Calculated properties

BiO6PbSb (space group #163) was studied in r²SCAN, where its electron density-of-states effective mass equals 0.48 mₑ, its effective density of states for electrons at T = 300 K equals 8.4e+18 cm^-3, its energy separation to the next conduction band equals 0.80 eV, its hole effective mass m_h* equals 0.72 mₑ, its hole density-of-states effective mass equals 1.1 mₑ and its N_V (300 K) equals 2.9e+19 cm^-3. Within r2SCAN+U+rVV10, As4H10MnO16 (space group #2) is found to have an electron density-of-states effective mass of 0.50 mₑ, an effective density of states for electrons at T = 300 K of 8.9e+18 cm^-3, a splitting between the lowest CB and the next like-spin CB of 1.42 eV, a hole density-of-states effective mass of 15 mₑ, a N_V (300 K) of 1.4e+21 cm^-3 and a VB1–VB2 splitting in the spin channel of the VBM of 0.20 eV.